{"formula": "Ge2Bi2S5", "sg": "P-3m1", "xc": "TPSS", "hole mass (harmonic mean over directions) [m_e]": 0.394}